compound & space group & functional & result \\
\hline
Al$_{3}$Ga$_{2}$V$_{11}$ & Cmm2, #35 & PBE & magnetic moment 0.1 μB per atom \\
Fe$_{2}$BaRbO$_{3}$N & P-1, #2 & r2SCAN & volume 17 Å³ per atom \\
K2CoO2 & Cmcm & r2SCAN+rVV10 & energy above competing phases 110 meV/atom \\
BiSb3S6 & Pmc21 & HSE06 & calculated band gap 1.8 eV \\
AgCuNa$_{4}$As$_{2}$ & C2/m, #12 & r2SCAN & formation energy -0.5 eV per atom \\
SrCsTeCl & P4/nmm, #129 & r2SCAN & electronic permittivity by r2SCAN 3.76 \\
Na2LiNbF6 & P21/c & r2SCAN & density 3.58 g/cm³; energy above competing phases 82 meV/atom; cohesive energy 4.56 eV/atom \\
HfLa$_{2}$Se$_{5}$ & Pnma, #62 & r2SCAN+rVV10 & formation energy -2.1 eV per atom \\